Simulation summary

LAK on r2SCAN geometries predicts that a Zn atom (bonded to 5 O; to 4 O without the defect; 3.97 Å from the defect) at an O vacancy holding one H (charge +1; as H on metal; the missing O was bonded to 1 In, 1 Ga and 2 Zn; nearest metals Zn at 1.7 Å, Zn at 1.8 Å, Ga at 2.1 Å, In at 3.0 Å and Zn at 3.2 Å) in a-InGaZnO₄ (cooling rate 3 K/ps) (remark: such values missed their lab check; a learned potential made the glass; includes a lasting rearrangement of the glass) has a ⁶⁷Zn C_Q of -23.9 MHz.